Computed values

According to r²SCAN, Sr4MgRh3O12 (Im-3m) has a volume per atom of 12.2 Å³/atom.

At the r²SCAN level, AuAcAsH (P3m1, no. 156) shows an occupied As 4s band center relative to the valence band maximum of -11.25 eV, an As 4p orbital occupancy per atom of 3.8, an occupied As 4p band center relative to the valence band maximum of -3.13 eV, a H 1s orbital occupancy per atom of 1.1 and an occupied H 1s band center relative to the valence band maximum of -5.12 eV.

At the r²SCAN level, La2AuGa10 intermetallic (I4/mmm, no. 139) shows a D(EF) with spin-orbit interaction of 0.25 per eV per atom.

According to r²SCAN, Mo6PrSe8 Chevrel phase has a worst-axis resistivity scaling figure of merit ρ0 × λ of 93.7 ×10⁻¹⁶ Ω m².

According to r²SCAN, TlAgC2O6 (R-3, no. 148) has a K/μ of 3.74, a longitudinal sound velocity of 4.20 km/s, a shear wave velocity of 1.86 km/s, an average sound speed v_avg of 2.10 km/s, a θD of 271 K and a κL,min of 0.83 W/m·K.

In the lab, Na3Sr(CO3)(PO4) (P21) shows a refractive index of 1.564 (crawfordite, at 589 nm, middle principal value, natural sample, about 0.81 Sr per formula). According to r2SCAN shifted to the HSE06 gap, Na3Sr(CO3)(PO4) (P21) has a long-wavelength refractive index of 1.56, an ion-clamped dielectric constant of 2.45, a refractive index at a wavelength of 589 nm of 1.58, a birefringence Δn at long wavelengths of 0.051, a birefringence (λ = 589 nm) of 0.054 and a Vd of 69.

According to r²SCAN, La5RuIn2 intermetallic (Pbam, no. 55) has a formation energy per atom of -0.48 eV atom⁻¹.

According to r²SCAN, Y2Pd3Pt3 (Pmmm) has a worst-axis resistivity scaling figure of merit ρ0 × λ of 17.8 ×10⁻¹⁶ Ω m².